DFT results

crystal	space group	case	method	result
antiperovskite SnBa3O	-	P-on-Sn substitution, 1 in every 7 substituted	DFT (PBEsol)	substitution energy 0.15 eV
InZn3CuS5	P1, triclinic	Cl-on-S substitution (site 2 of 10), with 5% chlorine	DFT (r2SCAN)	lattice parameter along the a axis 6.339 Å; cell length b 6.713 Å; c lattice constant 10.18 Å; average nearest-neighbor distance at the 4-coordinate dopant site 2.622 Å; lattice volume change on a per-atom basis 1.222 %
AlCa3Na3P4	P6_3mc, hexagonal	Sb-on-P substitution (4-fold site), 1 in every 16 substituted	DFT (r2SCAN)	substitution energy 0.50 eV
Zn4Cd3O7	R3m, rhombohedral	neutral vacant Cd site (site 2 of 3), 42-atom supercell	GAM	highest spin magnetic moment among all atomic sites 0.452 μ_B